rocksalt CaS (No. 225), under 2 GPa pressure
functional: DFT (LDA)
mean electron effective mass: 0.36 m_e